DFT results

At the r2SCAN+rVV10 level, monoclinic C12H10N2O in Pc, no. 7 shows a field gradient Vzz (O) of -15.6 ×10²¹ V/m², a field gradient's asymmetry (O) of 0.21, a quadrupole coupling size (O) of 9.64 MHz and a highest NQR line (O) of 2.87 MHz.